Computed values

Formula  Space group  Functional  Energy separation between the two highest valence bands [eV]
C10H14O3  P2_1, no. 4  r2SCAN+rVV10  0.00
SVPO  C2/m, no. 12  DFT (r2SCAN)  0.09
TaAlBa2S6  R-3m, no. 166  DFT (r2SCAN)  0.25
calcium titanium trioxide  Cmcm, no. 63  DFT (r2SCAN)  0.14